Within r²SCAN, a neutral Zn vacancy (site 5 of 5) in MgZn5S4Se2 (space group P3m1) (36-atom cell) (remark: doubtful: the moment doesn't fit the electron count, so bands are partly filled on this k-mesh) is found to have a net spin magnetization integrated over the cell of 1.752 Bohr magnetons and a maximum atom-resolved spin moment of 0.285 Bohr magnetons.
Within r²SCAN, a Ti-on-Cd substitution in cadmoselite (CdSe) (doped with 5.56% titanium) (remark: doubtful: the moment doesn't fit the electron count, so bands are partly filled on this k-mesh) is found to have a net spin magnetization integrated over the cell of 1.75 Bohr magnetons and a maximum atom-resolved spin moment of 1.426 Bohr magnetons.
Within r²SCAN, a neutral vanadium monovacancy in niobium vanadium oxide NbVO5 (space group P4/nmm, #129) (28-site supercell) is found to have a net spin magnetization integrated over the cell of 5 Bohr magnetons and a maximum atom-resolved spin moment of 0.964 Bohr magnetons.
Within HISS, a Ge-on-Al substitution (next to 3 P and 1 Sb) in ordered AlP0.2As0.2Sb0.6 (space group R3m, #160) (on 1 of 20 sublattice sites) (remark: doubtful) is found to have a net spin magnetization integrated over the cell of 0.500 Bohr magnetons and a maximum atom-resolved spin moment of 0.072 Bohr magnetons.
A Zn-on-Ta substitution in trirutile NiTa2O6 (on 1 of 8 sublattice sites) was studied in LDA+U, where its net spin magnetization integrated over the cell equals 5.013 Bohr magnetons and its maximum atom-resolved spin moment equals 1.595 Bohr magnetons.
Within GGA-PBEsol, a Ga-on-Mg substitution in magnesium oxide MgO (on 1 of 16 sublattice sites) (remark: doubtful: the moment doesn't fit the electron count, so bands are partly filled on this k-mesh) is found to have a net spin magnetization integrated over the cell of 0.594 Bohr magnetons and a maximum atom-resolved spin moment of 0.133 Bohr magnetons.
Ga substituting for Pb in TiPdPb (space group F-43m) (1 in 8) was studied in r²SCAN (remark: doubtful), where its net spin magnetization integrated over the cell equals 0.407 Bohr magnetons and its maximum atom-resolved spin moment equals 0.094 Bohr magnetons.
Within GGA-PBEsol, As substituting for S in Be3ZnS2Se2 (space group Cmm2) (1 in 8) (remark: doubtful: the moment doesn't fit the electron count, so bands are partly filled on this k-mesh) is found to have a net spin magnetization integrated over the cell of 0.630 Bohr magnetons and a maximum atom-resolved spin moment of 0.138 Bohr magnetons.
Within r²SCAN, a Cl-on-F substitution (next to 2 Li and 2 Mn) in lithium manganese fluoride Li2MnF5 (space group P-1, #2) (on 1 of 20 sublattice sites) is found to have a net spin magnetization integrated over the cell of 0.000 Bohr magnetons and a maximum atom-resolved spin moment of 3.399 Bohr magnetons.
Within r²SCAN, a neutral Br vacancy (site 4 of 4) in ferroelectric alpha-K2ZnBr4 (space group P21) (28-atom cell) is found to have a net spin magnetization integrated over the cell of 1 Bohr magnetons and a maximum atom-resolved spin moment of 0.255 Bohr magnetons.
A Na-on-Sr substitution in strontium yttrium oxide SrY2O4 (space group Cmcm, #63) (doped with 16.7% sodium) was studied in r²SCAN, where its net spin magnetization integrated over the cell equals 1 Bohr magnetons and its maximum atom-resolved spin moment equals 0.108 Bohr magnetons.
Within vdW-DF-cx, a Lu-on-Sn substitution in cubic BaSnO3 (space group Pm-3m, #221) (on 1 of 8 sublattice sites) (remark: doubtful) is found to have a net spin magnetization integrated over the cell of 0.018 Bohr magnetons and a maximum atom-resolved spin moment of 0.002 Bohr magnetons.
Within BLYP+D3, a Cl-on-N substitution in w-BN (doped with 4.17% chlorine) (remark: doubtful: the moment doesn't fit the electron count, so bands are partly filled on this k-mesh) is found to have a net spin magnetization integrated over the cell of 1.506 Bohr magnetons and a maximum atom-resolved spin moment of 0.327 Bohr magnetons.
Within GGA-PBEsol, a Ru-on-Sr substitution in scheelite-type SrMoO4 (on 1 of 4 sublattice sites) is found to have a net spin magnetization integrated over the cell of 4 Bohr magnetons and a maximum atom-resolved spin moment of 3.034 Bohr magnetons.
A neutral Cd monovacancy (next to 4 Se) in ordered Cd0.4Zn0.6S0.2Se0.8 (space group R3m, #160) (30-site supercell) was studied in r2SCAN+D3(BJ) (remark: doubtful: the moment doesn't fit the electron count, so bands are partly filled on this k-mesh), where its net spin magnetization integrated over the cell equals 0.839 Bohr magnetons and its maximum atom-resolved spin moment equals 0.109 Bohr magnetons.
A N-on-O substitution in potassium rhodium oxide KRhO2 (space group R-3m, #166) (doped with 25% nitrogen) was studied in TASK, where its net spin magnetization integrated over the cell equals 1 Bohr magnetons and its maximum atom-resolved spin moment equals 0.465 Bohr magnetons.
Within r2SCAN+D4, a neutral As interstitial in In3GaAs4 (space group P-4m2) (32-atom cell) (remark: doubtful: the moment doesn't fit the electron count, so bands are partly filled on this k-mesh) is found to have a net spin magnetization integrated over the cell of 0.706 Bohr magnetons and a maximum atom-resolved spin moment of 0.133 Bohr magnetons.
A N-on-O substitution (site 3 of 5) in α-NiMoO4 (space group C2/m, #12) (doped with 6.25% nitrogen) was studied in r²SCAN, where its net spin magnetization integrated over the cell equals 7 Bohr magnetons and its maximum atom-resolved spin moment equals 1.648 Bohr magnetons.
Within r²SCAN, a Co-on-Al substitution in tetragonal Pt3Al (space group P4/mbm, #127) (on 1 of 8 sublattice sites) (remark: doubtful) is found to have a net spin magnetization integrated over the cell of 3.086 Bohr magnetons.
Within PBEsol+SOC, Cu2As2ClF9 (space group P1, #1) (widely separated impurity pair) (remark: not the ground state; doubtful: the run may have ended in a false, metastable or unconverged electronic or spin state) is found to have a net spin magnetization integrated over the cell of 1.991 Bohr magnetons, a maximum atom-resolved spin moment of 0.646 Bohr magnetons and a largest single-atom μ_orb (magnitude) of 0.053 Bohr magnetons.
A Cl-on-Br substitution (5-fold site) in sodium iron bromide Na2FeBr4 (space group Cmmm, #65) (doped with 12.5% chlorine) was studied in TASK, where its net spin magnetization integrated over the cell equals 8 Bohr magnetons and its maximum atom-resolved spin moment equals 3.704 Bohr magnetons.
A neutral Hg monovacancy (site 2 of 2) in Hg2Zn4S5Se (space group P3m1, #156) (36-site supercell) was studied in TASK (remark: doubtful: the moment doesn't fit the electron count, so bands are partly filled on this k-mesh), where its net spin magnetization integrated over the cell equals 0.818 Bohr magnetons and its maximum atom-resolved spin moment equals 0.100 Bohr magnetons.
A Fe-on-Zn substitution in chalcopyrite ZnSnAs2 (on 1 of 8 sublattice sites) was studied in r2SCAN+rVV10, where its net spin magnetization integrated over the cell equals 4 Bohr magnetons and its maximum atom-resolved spin moment equals 3.276 Bohr magnetons.
Zn substituting for Pd in Pt2PdNi6 (space group P42/mnm) (1 in 4) was studied in GGA-PBEsol (remark: doubtful), where its net spin magnetization integrated over the cell equals 19.55 Bohr magnetons.